Calculated properties

Formula, Space group, System, Functional, Result
C2N2S, Pbca, +1% biaxial strain in the (100) plane, r2SCAN+D3(BJ), strain energy 0.220 meV atom⁻¹; mean in-plane stress σ∥ (positive = tensile) 0.215 GPa
HgZn6S7, R3m, -, PET-MAD-S 1.6 (machine-learned potential), C44 25.32 GPa; Hill-averaged Poisson ratio 0.320; polycrystalline P-wave velocity 4.822 km s⁻¹; polycrystalline shear wave velocity 2.482 km s⁻¹; elastic Debye temperature θD 302.8 K
Ta6Pd7, R-3m, -, PET-OMat-S (machine-learned potential), atomic volume 17 Å³ per atom
Ti5W4Ir, P4/mmm, -, PET-OMAD-S (machine-learned potential), atomic volume 15 Å³ per atom
ScCuP2Se6, P-31c, -, rev-vdW-DF2, E_form -0.5 eV atom⁻¹
Ag2GeSiTe4, Fmm2, +1% uniaxial strain along [001], PET-OMat-S (machine-learned potential), atomic volume 32 Å³ per atom
CoNi4, I4/mmm, on the lattice of RhNi4, HSE06 hybrid DFT, net magnetization 1.1 μB/atom
Ge2H7N3O2, P-1, -, HSE06+D3(BJ), calculated smallest direct gap 4.950 eV
CoNiZnO4, Imma, at 2.5 GPa, DFT (PBEsol), density of states N(E) averaged over approximately EF ± 0.4 eV 0.349 states/eV per atom; spin polarization around the Fermi energy 65.97 %; largest single-site spin moment (m_max) 0.791 μ_B
Au2CdSiSe3Te, Cm, at 0.5 GPa, r2SCAN meta-GGA, calculated smallest direct gap 0.633 eV
Rb2PdNiH6, P-3m1, on the lattice of K2PdNiH6, MACE-MPA-0 (machine-learned potential), modulus of rigidity (Hill average) 16.43 GPa; E_Hill 43.74 GPa; C11 54.40 GPa; C12 32.88 GPa; C13 15.18 GPa; C33 184.2 GPa
CdAl2B6, P6/mmm, -, DFT-LDA, compression modulus 188 GPa